Computed values

Crystal  System  Method  Length of the shortest W–Cl bond [Å]  Longest W–Cl bond distance [Å]  W–O(oxo) bond distance [Å]  Minimum W–O(H2O) bond distance [Å]  d_max(W–OH2) [Å]
[WO₂Cl₂(H₂O)₂] in aqueous solution  six-coordinate, distorted octahedral, singlet spin state  B3LYP-D4/C-PCM with no outer waters  2.371  2.376  1.720  2.300  2.324